DFT results

With ωB97M-V/C-PCM//B3LYP-D4, we obtain for the Si(NH₂)₂F-NHSiH₃ + H₂SO₄ reaction in water (Si–N bond breaking, silicon nitride cluster model) (3 further explicit waters, etchant at 1 mol/L, its parts already together, associative path) (remark: this method missed its lab check) a Gibbs energy change ΔG for forming the prereaction complex from the separated reactants at 25 °C of -24.7 kJ/mol, a Gibbs free energy change at 25 °C from the separated reactants to transition state 1 (Si-O bond-forming step) of -13.7 kJ/mol, a ΔG for forming the first intermediate, an adduct, from the separate reactants at 25 °C of -34.3 kJ/mol, a second-intermediate free energy referenced to the free reactants (adduct, 25 °C) of -40.3 kJ/mol, a free energy of adduct intermediate IM3 with respect to the isolated reactants at 25 °C of -86.6 kJ/mol and a ΔG (separated reactants → TS4, Si–O bond forms, T = 25 °C) of -60.8 kJ/mol. With PBE0-D3(BJ) on r²SCAN+rVV10 geometries, we obtain for the reaction Si-OH + HCl → Si-Cl + H2O of one molecule with one Si-OH bond in amorphous Si₃₆O₇₅H₆ cell representing SiO₂ with one OH per six silicon atoms (at one 1.62 Å bond picked as typical, with the attacked Si bonded to 4 O, and the leaving O to 1 H and 1 Si at an angle of 122° to the bond) (remark: the glass is a bond-switching model; leaves out any barrier to the bond's final parting) a computed zone-center band gap of the transition-state supercell of 6.34 eV. Calculations on the reaction HN(CH3)2* → N(CH3)2* + H* on Al/Sc-terminated Al3Sc(111) with rev-vdW-DF2 (remark: not checked against measurements) yield a Δ_rE for separately adsorbed species of -0.07 eV. Calculations on disorder due to antisite defects in VSi₂ (P6₂22) (long-range order parameter 0.90, where 1 is ordered and 0 random) with PBEsol yield a ρ of 4.72 g cm⁻³ and a volume change relative to the perfect crystal with the same number of lattice sites (uncertainty at least 0.5 percentage points) of 0.8 %. Calculations on the gas-phase dissociation LuCl → Lu + Cl with r²SCAN-D4//ωB97X-D3(BJ) (remark: not checked against measurements; includes a large, rough spin-orbit shift; an atom's spin-orbit lowering may be too small) yield a D_0 of 5.49 eV. With LAK + Boltzmann transport with a constant mean free path, we obtain for Ca₅Pt₃ (I4/mcm) (r2SCAN structure) (remark: the same calculation in r2SCAN missed its lab check) an apparent carrier density 1/(e·abs(⟨R_H⟩)) at 295 K of 4.90 ×10²² cm⁻³ and a Hall mobility μ_H at 295 K per nanometer of mean free path of 0.373 cm2/V·s. With r²SCAN+rVV10, we obtain for SiH2Cl2 adsorbed on bare W(110) (coverage 0.88 per nm², intact) (remark: this method missed its lab check; at best metastable, as a reacted form is lower in r2SCAN+rVV10) an energy of adsorption, negative when adsorption is favorable of -3.13 eV. With r2SCAN, we obtain for a Zn atom (bonded to 4 O; to 5 O without the defect; 2.55 Å from the defect) at an O vacancy holding one H (charge -1; as H on metal; the missing O was bonded to 2 In and 1 Zn; nearest metals In at 1.6 Å, In at 1.8 Å, Zn at 2.2 Å, Zn at 2.6 Å and In at 3.4 Å) in InGaZnO₄ (amorphous, low density, 5.24 g/cm³) (remark: such values missed their lab check; a learned potential made the glass; metals trap two of the electrons, and in HSE06 such forms are almost never as stable as charge +1) a ⁶⁷Zn C_Q of -21.0 MHz and an EFG asymmetry parameter η of 0.39. With HSE06 on r²SCAN geometries, we obtain for an additional Zn atom in porous low-k organosilicate (SiCOH) containing two CH3 groups for every three Si (Fermi level at mid-gap) (remark: not checked against measurements; the glass is a bond-switching model; no lower charge was tried) a charge state with the lowest formation energy of 0.00 e. Calculations on the step in which adsorbed AlH(CH₃)₂F and adsorbed RhF₅ react to give adsorbed Rh(CH₃)F₅ and adsorbed AlH(CH₃)F on Al/Rh-terminated RhAl(110) with RPBE//rev-vdW-DF2 (remark: this method puts whole depositions too far uphill; a pose with a barely broken bond is lower) yield a Δ_rE for separately adsorbed species of 0.57 eV. With LC-ωPBE-D3(BJ)/SMD//B3LYP-D4, we obtain for Si-Si bond cleavage in Si(OH)₃-SiH₃ (a cluster model of silicon) by HF₂⁻ in aqueous solution (1 further explicit water, etchant at 1 mol/L, associative path) (remark: this method missed its lab check; with so few waters the separated reactants lie too high, so the etchant seems too reactive) a Gibbs free energy barrier at 25 °C (largest rise from the reactants or any preceding minimum) of 74.0 kJ/mol and a log10 of the reaction rate per bond in 1/s from the Eyring equation at 25 °C with 1 M etchant of -0.2. Calculations on silicon diffusion by exchange with a vacancy in TiB₂ (P6/mmm) (on Ti's site, paired with a vacancy of Ti) with PBEsol on r²SCAN geometries (remark: the same calculation in r2SCAN missed its lab check; may not be converged with the cell's size; an upper bound) yield an extrinsic diffusion activation energy (fixed vacancy concentration) of 4.43 eV.